{"compound": "amorphous Mg2Y2O5 on 4H-SiC", "method": "r2SCAN", "remark": "a learned potential made the glass", "mass density of the insulator [g/cm3]": 4.183, "electronic contribution to the insulator's dielectric constant": 3.437}